First-principles data

Formula  System  Functional  Remark  Free-surface segregation energy from an interstitial site in bulk WSi2 (negative if bound) (solute on the TiN fracture surface) [eV]
interstitial N at the coincidence interface of tetragonal WSi2(110) with N-terminated TiN(111)  area per solute 0.71 nm², supercell with 4:9 surface cells, rotation angle 0.2°, in-plane strains in TiN of 1.2% and 0.4%  r2SCAN  not checked against measurements; an idealized interface, with no sites tried inside the TiN; the fracture surfaces are metastable  -2.53